First-principles data

| Compound | Symmetry | Functional | Remark | ΔH_mix relative to CsPbBr3 (Pm-3m) and RbPbBr3 (Pm-3m) [meV/atom] |
|---|---|---|---|---|
| ordered Cs0.75Rb0.25PbBr3 | Im-3m | DFT (PBEsol) | doubtful: the cell and its end members may not have kept one structure | -0.029 |